Calculated properties

Mo-Ru-Al compound MoRu4Al3 in P4/mmm, No. 123, Al_Ru (q = 0) center, 32-atom supercell; DFT (r2SCAN) (remark: doubtful: the average over energy may be far from the value at the Fermi level itself, and can even change the other way); density of states within about 0.4 eV of the Fermi level: 0.308 states/eV per atom
Ta-Nb-Co-Cu compound TaNbCo2Cu2 in Cm, No. 8, V_Cu (q = 0) center (next to 1 Co and 5 Cu), 36-atom supercell; DFT (r2SCAN); density of states within about 0.4 eV of the Fermi level: 1.103 states/eV per atom
ordered IrIn0.5Ga0.5 in P4/mmm, No. 123, Al_Ga center, on 1 of 8 sublattice sites; r2SCAN+SOC; density of states within about 0.4 eV of the Fermi level: 0.315 states/eV per atom
Ca2Nb3O8 (calcium niobium oxide) in C2/m, No. 12, Sb_Nb center (site 2 of 2), on 1 of 6 sublattice sites; r2SCAN+SOC (remark: doubtful: the average over energy may be far from the value at the Fermi level itself, and can even change the other way); density of states within about 0.4 eV of the Fermi level: 0.201 states/eV per atom
Pt9In2Bi in P4/mmm; DFT (PBEsol); density of states within about 0.4 eV of the Fermi level: 0.496 states/eV per atom
Hf2S3 (hafnium sulfide) in R-3, No. 148; hybrid DFT (HSE06); density of states within about 0.4 eV of the Fermi level: 0.292 states/eV per atom
Zr-Ti-Ag compound Zr3Ti2Ag in P4/mmm, No. 123; DFT-LDA; density of states within about 0.4 eV of the Fermi level: 1.114 states/eV per atom
HfTiV2Ge2 (hafnium titanium vanadium germanide) in I4mm, No. 107; SG4; density of states within about 0.4 eV of the Fermi level: 0.606 states/eV per atom
Sr2MnPt3Si4 (strontium manganese platinum silicide) in C222, No. 21; hybrid DFT (HSE06); density of states within about 0.4 eV of the Fermi level: 0.347 states/eV per atom; spin polarisation near the Fermi level: 6.03 %; largest spin moment on one atom: 4.136 μB
Ca3LaSn12 in P4/mmm, neutral Sn vacancy (site 3 of 5), 32-atom cell; DFT (r2SCAN) (remark: doubtful); density of states within about 0.4 eV of the Fermi level: 0.468 states/eV per atom
Hf3ZrTiN5 (hafnium zirconium titanium nitride) in R3m, No. 160, B_N center (site 2 of 5), on 1 of 20 sublattice sites; r2SCAN+SOC; density of states within about 0.4 eV of the Fermi level: 0.316 states/eV per atom
Zr2Nb2Ta4Si3Ge in I4mm, No. 107; DFT (r2SCAN); density of states within about 0.4 eV of the Fermi level: 0.404 states/eV per atom; energy of mixing from ZrNbTa2Ge2 and ZrNbTa2Si2 in the P4mm structure: -4.176 meV/atom
Ge2Si5C in P3m1, No. 156, Ga_Si center (site 3 of 5), on 1 of 20 sublattice sites; AM05; density of states within about 0.4 eV of the Fermi level: 0.117 states/eV per atom
CaZnGe in P-6m2; DFT-LDA; density of states within about 0.4 eV of the Fermi level: 0.280 states/eV per atom
ZrTaSe2Te2 in P-3m1, Nb substituting for Ta, 8.33% Nb; DFT (r2SCAN) (remark: doubtful: the cells may differ in a second way, such as a distortion that only some of them made, so their differences needn't come from the stated change); density of states within about 0.4 eV of the Fermi level: 0.369 states/eV per atom
Ti-Pd-Zn compound TiPd2Zn in I4/mmm, No. 139; hybrid DFT (HSE06) (remark: doubtful: the average over energy may be far from the value at the Fermi level itself, and can even change the other way); density of states within about 0.4 eV of the Fermi level: 0.421 states/eV per atom
Ni7Si in Fm-3m, neutral C interstitial, 32-atom cell; r2SCAN-L; density of states within about 0.4 eV of the Fermi level: 1.091 states/eV per atom; spin polarisation near the Fermi level: -38.09 %; largest spin moment on one atom: 0.598 μB
Ca-Nb-Ru compound CaNb2Ru3 in P4/mmm, No. 123; HSE12s; density of states within about 0.4 eV of the Fermi level: 0.415 states/eV per atom
Rh-Pt compound Rh5Pt2 in I4/mmm, No. 139, V_Rh (q = 0) center (site 1 of 3), 35-atom supercell; DFT (r2SCAN); density of states within about 0.4 eV of the Fermi level: 1.404 states/eV per atom
anti-rutile Ti2N, H_i (q = 0) center, 24-atom supercell; DFT (r2SCAN); density of states within about 0.4 eV of the Fermi level: 0.445 states/eV per atom
Hf6C3N2O in P-1, No. 2, N_C (q = 0) center (site 1 of 2), 36-atom supercell; DFT (r2SCAN); density of states within about 0.4 eV of the Fermi level: 0.228 states/eV per atom
D024 TiPt3 in P63/mmc, No. 194; hybrid DFT (HSE06); density of states within about 0.4 eV of the Fermi level: 0.246 states/eV per atom
ScTaFe4 in F-43m, Nb substituting for Ta, 1 in 4; DFT (PBEsol); density of states within about 0.4 eV of the Fermi level: 0.995 states/eV per atom; spin polarisation near the Fermi level: -9.77 %; net spin moment of the cell: 22.87 μB; largest spin moment on one atom: 1.689 μB
CoAu2CuSn4 in P2/m, Cd substituting for Cu, 1 in 4; vdW-DF; density of states within about 0.4 eV of the Fermi level: 0.525 states/eV per atom